Computed values

compound & case & method & remark & thickness between its outer atomic planes [Å] \\
\hline
an NbOI2-type monolayer of HfOCl2 & relaxed from a polar start & r2SCAN+rVV10 & not checked against measurements; it has no polar well; another form is lower than the polar one & 3.49 \\